DFT results

Formula & Symmetry & System & Method & Defect formation enthalpy ΔH_f [eV] \\
\hline
MgCd2SeTe2 & Cm & neutral Mg-on-Cd antisite (site 3 of 4), 36-atom cell, from the pure elements & DFT-HSE06 & -1.06 \\